AgCuSn (Imm2) was studied in HSE (remark: doubtful: it includes the strain energy of another functional's geometry), where its ΔEf equals 0.08 eV atom⁻¹.
RuW2Nb2C5 (P3m1, #156) was studied in GGA-PBEsol, where its DOS near EF (about ±0.2 eV) equals 0.361 states/eV per atom, its arithmetic mean of the Voigt and Reuss shear moduli equals 187.1 GPa, its Hill Young's modulus EH equals 474.9 GPa, its elastic stiffness c11 equals 565.9 GPa, its elastic stiffness c12 equals 231.1 GPa and its elastic stiffness c13 equals 174.9 GPa.
InTlYCsI6 (R3, #146) was studied in DFT-LDA (remark: doubtful), where its CBM effective mass equals 2.63 mₑ.
Within r²SCAN, ScAlGa (I4/mmm) is found to have a crystal density of 4.307 g/cm^3, a mean nearest-neighbour distance of 2.764 Å, a lattice parameter a of 3.956 Å, a lattice parameter c of 13.96 Å and an average of the 9 shortest interatomic distances from the Ga site of 2.785 Å.
Zn4YMg3 (P4/mmm, #123) was studied in PET-OMAD-S (machine-learned potential), where its atomic volume equals 18.3 Å³ per atom.
Within PET-OMAD-S (machine-learned potential), Al4CdP4Se (R3m, #160) is found to have a min. optical phonon freq. at Γ (imag. as negative) of 42.44 cm⁻¹, an average lattice thermal conductivity at room temperature of 13.16 W m-1 K-1, a 300 K lattice thermal conductivity (LTC) transverse to the c axis of 17.48 W m-1 K-1, a c-axis lattice thermal conductivity at room temperature of 4.529 W m-1 K-1 and an average lattice thermal conductivity of the isotopically pure crystal at room temperature of 13.31 W m-1 K-1.
Within PET-OMat-S (machine-learned potential), Fe2MnSi (Fm-3m, #225) (+0.8% biaxial strain parallel to (110)) (remark: without LO-TO splitting) is found to have a highest-frequency Γ mode without LO–TO splitting of 343 cm⁻¹.
Rh4YMg (F-43m, #216) was studied in optB88-vdW, where its DOS near EF (about ±0.2 eV) equals 0.790 states/eV per atom.